Calculated properties

N8 Sn3 Sr4 Zn2 (space group P-3m1)
functional: r2SCAN+rVV10, at 300 K with vibrations
volume at 300 K with vibrations by r2SCAN: 14.17 Å³ per atom